{"compound": "OH-terminated amorphous Ta2O5 (4.7 OH nm⁻²)", "system": "reaction Mo(C6H6)2 → Mo(C6H6)* + C6H6, 1.27 nm² supercell, gas pressure 10 Pa", "method": "transition-state theory on r2SCAN+rVV10", "remark": "this method missed its lab check on sticking probabilities; a lower path may exist; a structure isn't fully relaxed; one patch of a glass that a learned potential made; the adsorbed product is no minimum; the products lie above the transition state; the slab has a lower form; with estimated vibrations", "log10(net TOF / s⁻¹) at 150 °C, without competing reactions": -17.4, "log10(net TOF / s⁻¹) at 250 °C, without competing reactions": -13.3, "log10(net TOF / s⁻¹) at 350 °C, without competing reactions": -10.6, "log10(net TOF / s⁻¹) at 450 °C, without competing reactions": -8.8}